Co2Zn3O5 (P-1)
functional: r2SCAN
magnetization M: 0.00 μB/atom

ordered Ga0.75Al0.25As (P-4m2)
functional: PBEsol
softest optical mode frequency at q = 0 (negative if unstable): 64.51 1/cm